Crystal	Space group	Case	Functional	Maximum local spin moment [μB]
SrMnSn	P4/nmm	external pressure of 0.5 GPa	GAM	4.141